1. BeIrSbS2 (space group Pca21), wavelength: 430, thickness: 500, diameter: 20, bias: 1.2, gap: HSE06, bands: semilocal: AMSET (on r²SCAN's bands) electron mobility in the photodiode 107.0 cm2/V·s, μp in the photodiode 66.0 cm2/V·s
2. Mg₂TiO₃ (space group No. 157): r²SCAN formation energy from the elements -2.81 eV per atom
3. SnGeTe2 (space group R3m), temperature: 300: Boltzmann equation in r²SCAN+rVV10 average κL at room temperature (BTE, r2SCAN) 1.81 W/m·K, lowest directional κL at room temperature (r2SCAN, phonon BTE) 1.43 W/m·K, ratio of maximum to minimum directional lattice thermal conductivity at room temperature from the Boltzmann transport equation with the r2SCAN functional 1.41, mean relative phonon linewidth at room temperature (BTE, r2SCAN) 2.77 %, r2SCAN BTE coherent share of κ_lat at room temperature 7.64 %
4. AgNiCoO₄ (space group No. 57), temperature: 300: Boltzmann equation in the hybrid HSE06 HSE06 average phonon linewidth-to-frequency ratio at room temperature 1.0 %, wave-like tunneling fraction of κL at room temperature from the Boltzmann transport equation with HSE06 0.79 %